Crystal & Case & Functional & Remark & Result \\
\hline
gas-phase reaction Ba(OH)2 → Ba(OH) + OH & - & ωB97M(2)//PBE0-D3(BJ) & not checked against measurements & DH_298 (bond dissociation enthalpy) 435.5 kJ/mol \\
β-Si₃N₄ & O-on-N substitution (O_{N}), in its lowest form at each charge & DFT (r2SCAN) & a doubtful state; not checked against measurements & minimum principal component of the elastic dipole tensor, charge state -1, Fermi level at the valence band maximum (positive for expansion) -2.9 eV; intermediate principal value of the force dipole tensor (elastic dipole, positive for dilation of the crystal) in the -1 charge state, E_F at the valence band top 1.0 eV; P_1 in the -1 charge state for E_F = E_v (elastic dipole principal values ordered P_1 ≥ P_2 ≥ P_3, positive for dilatation of the crystal) 10.2 eV \\
bare Cu(111) & reaction [C4H9O3P]H* + RuCp2 → [C4H9O3P]Ru(C5H5)* + CpH (RuCp2 = bis(cyclopentadienyl)ruthenium) at a full inhibitor layer of butylphosphonic acid (bound by BuPO3H2 → PC4H10O3* + ½ H2; 5.4 per nm²), less one molecule per cell,, 1.48 nm² cell, gas at 10 Pa & transition-state theory on rev-vdW-DF2//r²SCAN+rVV10 & not checked against measurements; the reference layer relaxed to a lower form; with estimated vibrations & Arrhenius desorption energy E_des of the gaseous product, T = 250 °C 1.40 eV; common logarithm of k_des in s⁻¹ for the volatile product at 250 °C 3.0 \\
hydroxylated (101) face of α-cristobalite (SiO₂) bearing 4.9 Q³ silanols per nm² & etch step (*O)3SnF + HF(g) → (*O)2SnF2···*OH (HF adding across the Sn-O back bond; Sn in place of the reacting Si atom), 1.63 nm² cell & transition-state theory on RPBE//r²SCAN+rVV10 & r2SCAN+rVV10 missed its lab check on barriers & log₁₀[r(1 Torr, 25 °C)/s⁻¹] for reaction from the gas phase (r per free site) 1.8; log₁₀[r(1 Torr, 250 °C)/s⁻¹] for reaction from the gas phase (r per free site) 2.0; log₁₀[r(1 Torr, 600 °C)/s⁻¹] for reaction from the gas phase (r per free site) 2.1 \\
Al2O3 on Ga-terminated GaSb(001) & Al atom (bonded to 4 O at 1.72 to 1.81 Å; 5.8 Å into the amorphous Al2O3 from the interface) in a stack & r²SCAN ΔSCF on HSE06 geometries & atoms' shifts narrowly missed their lab check; one small model of the interface; the frozen core made Al's shifts 12% off in test molecules & Al 2p CLS vs. mean BE inside a-Al₂O₃ -0.07 eV \\
an isolated pair of neutral Ag and In atoms & lowest electronic state found, relative to the separate atoms & scalar-relativistic LDA & not checked against measurements & interaction energy at a separation of 2.4 Å -2.448 eV \\
the reaction CH3CNHCH2* → CH3CNHCH* + H* on Rh(111) & - & harmonic transition-state theory on optB88-vdW//rev-vdW-DF2 & the same calculation in rev-vdW-DF2 missed its lab check on barriers & log10 of the forward rate constant in s⁻¹ at 200 °C 9.6; log10 of the forward rate constant in s⁻¹ at 300 °C 10.3; log10 of the forward rate constant in s⁻¹ at 400 °C 10.9; log10 k_b (s⁻¹ per site, unit coverages) at 300 °C 7.0 \\
bare Mo(110) & reaction Mo(PhEt)2 → C16H19Mo* + H* (by C-H scission; Mo(PhEt)2 = bis(ethylbenzene)molybdenum) at a full inhibitor layer of bis(dimethylamino)dimethylsilane (bound by SiMe2(NMe2)2 → SiC6H17N2* + ½ H2; 2.0 per nm²), 1.54 nm² cell & r²SCAN+rVV10 & not checked against measurements; the inhibitors move aside, over an unknown barrier & activation energy from the adsorbed state 1.48 eV \\
pre-reaction complex of the gas-phase oxidative addition CoCl₂ + HCl → CoHCl₃ & quartet & ωB97X-D3(BJ) & - & chlorine–hydrogen distance for the bond that the reaction cleaves 1.29 angstrom; bond order (Mayer) of the Cl–H bond broken on going from reactants to products 0.94; Co-Cl internuclear distance for the bond formed in going from reactants to products 2.50 angstrom; MBO of the Co–Cl bond that forms in the reaction 0.34; Co-H internuclear distance for the bond formed in going from reactants to products 2.78 angstrom; MBO of the Co–H bond that forms in the reaction 0.00 \\
RhHCl + H⁻ channel of DEA to gaseous RhH₂Cl & - & r²SCAN-D4//ωB97X-D3(BJ) & not checked against measurements; a species has a lower, rearranged form & thermochemical threshold E_th(0 K) 2.15 eV \\
gas-phase reaction C₂H₃⁻ → CH₂⁻ + CH & parent molecule: vinyl radical & ωB97M-V//ωB97X-D3(BJ) & not checked against measurements & fragmentation energy at 0 K 7.10 eV \\
H-terminated Si(100)-(2×1) with one H per dimer atom & reaction Si-H* + Hf(NEtMe)4 → Si-NEtMe* + HfH(NEtMe)3 (ligand's swap with surface hydrogen), 1.18 nm² cell & r²SCAN+rVV10 & - & zero-point vibrational energy (ZPVE) correction to the adsorption energy of the reactant before it reacts 0.01 eV; ΔZPE of reaction (separated reactants → separated products) -0.01 eV \\
isolated Mo atom on suspended defect-free single-layer 2H-MoS₂, strained 2% biaxially in tension & - & rev-vdW-DF2 on r²SCAN+rVV10 geometries & not checked against measurements; assumes that the spin changes freely & energy barrier for passing through the monolayer from its lowest-energy site 2.23 eV \\
a-InGaZnO (In:Ga:Zn = 1:3:2) & O vacancy (charge +1; the missing O was bonded to 2 In and 2 Zn; nearest metals In at 2.0 Å, Zn at 2.1 Å, Zn at 2.3 Å, In at 2.8 Å and Zn at 3.2 Å) & HSE06 on r²SCAN geometries & not checked against measurements; a learned potential made the glass; this form is never the stable one in HSE06 & standard deviation of the full EPR spectrum due to In, Ga and H hyperfine splittings 386.0 mT; root-mean-square width of the entire electron spin resonance spectrum arising from indium, gallium and hydrogen hyperfine interactions (neglecting the nucleus that broadens it most) 7.0 mT; spin participation ratio (as a fraction of a cell of about 170 atoms) 0.034 \\
monoclinic (P21/c) ZrO2 with Cr on 6.25% of the cation sites and compensating vacancies on 1.56% of the O sites & stress-free, one quasi-random Zr30Cr2O63 cell & hybrid DFT (HSE06) & not checked against measurements & calculated VBM–CBM gap (counting any defect levels) 4.06 eV \\
gas-phase dissociative electron attachment e⁻ + TiCp2Cl2 → TiCp2Cl⁻ + Cl & - & ωB97M-V//ωB97X-D3(BJ) & not checked against measurements & thermochemical threshold E_th(0 K) 2.11 eV \\
a-InGaZnO (In:Ga:Zn = 2:2:1) & interstitial H (charge 0; as H on metal; nearest metals Zn at 1.7 Å, Ga at 1.9 Å, In at 2.9 Å, Ga at 3.1 Å and In at 3.1 Å) & LAK on r²SCAN geometries & not checked against measurements; a learned potential made the glass; the structure isn't a minimum in HSE06; this form is never the stable one in HSE06 & standard deviation of the full EPR spectrum due to In, Ga and H hyperfine splittings 13.6 mT; root-mean-square width of the entire electron spin resonance spectrum arising from indium, gallium and hydrogen hyperfine interactions (neglecting the nucleus that broadens it most) 7.6 mT; spin participation ratio (as a fraction of a cell of about 170 atoms) 0.051 \\
solid BeCl2 & chain structure, space group Ibam, 2 formula units per primitive cell & PBE0-D4//rev-vdW-DF2 & the same calculation in rev-vdW-DF2 missed its lab check on differences between like compounds; melting and decomposition are ignored & decadic logarithm of the saturation pressure p_sat in Pa at 25 °C -9.9; decadic logarithm of the saturation pressure p_sat in Pa at 250 °C 0.4; decadic logarithm of the saturation pressure p_sat in Pa at 300 °C 1.6; decadic logarithm of the saturation pressure p_sat in Pa at 350 °C 2.6; T_sub at a vapor pressure of 1 Torr 598 K \\
a free-standing (111) film of 2 cation layers cut from monoclinic (P21/c) HfO2 & with 4 × (O replaced by 2 F) on each face per 49 Å² cell & r²SCAN+rVV10 & not checked against measurements; it may have no barrier to the lower form; only metastable & surface excess stress parallel to the cell edge of length 7.26 Å (positive values indicate tension) -1.75 N/m; τ_⊥ (surface stress normal to the 7.26 Å cell edge, tension positive) 0.30 N/m; magnitude of the surface shear stress along the 7.26 Å cell edge 0.84 N/m \\
aqueous cleavage of the Si-O bond of SiH-O at a corner of the cage Si4O6, whose other corners bear H (a cluster model of hydrogen silsesquioxane) by HF & 3 further explicit waters, etchant at 1 mol/L, associative path & PBE0-D3(BJ)/SMD//B3LYP-D4 & this method missed its lab check & Gibbs energy of activation at 25 °C taken as the largest increase from the reactants or any preceding minimum 39.1 kJ/mol; log10 of the per-bond transition state theory rate in s⁻¹ at 25 °C in 1 M etchant 5.9 \\
the gas-phase reaction Si(vinyl)(OMe)3 → Si(OMe)3 + vinyl & - & a collision-limit estimate on ωB97M-V//PBE0-D3(BJ) & not checked against measurements & log₁₀ of the upper-bound high-pressure-limit rate coefficient in s⁻¹ at 200 °C -29.7; log₁₀ of the upper-bound high-pressure-limit rate coefficient in s⁻¹ at 300 °C -21.1; log₁₀ of the upper-bound high-pressure-limit rate coefficient in s⁻¹ at 400 °C -15.1 \\
reaction [Al(H₂O)₆]³⁺ + C₄H₂O₄²⁻ ⇌ [Al(C₄H₂O₄)(H₂O)₄]⁺ + 2 H₂O in aqueous solution & ligand, in any protonation state: maleate & PBE0-D3(BJ)/SMD//B3LYP-D4 with no outer waters & the same calculation in ωB97M-V/SMD missed its lab check; the method's mean absolute error on like measurements is 8.8 log units & log10 K_assoc at T = 25 °C 21.8 \\
an isolated pair of neutral Fe and I atoms & lowest electronic state found, relative to the separate atoms & scalar-relativistic PBE0 & not checked against measurements & interaction energy at a separation of 2.2 Å -2.244 eV \\
isolated neutral Ti–Cs atom pair & lowest electronic state found, spin-unrestricted & scalar-relativistic LDA & unlike r2SCAN's & net number of unpaired electrons at 0.4 Å 3; net number of unpaired electrons at 1.5 Å 3 \\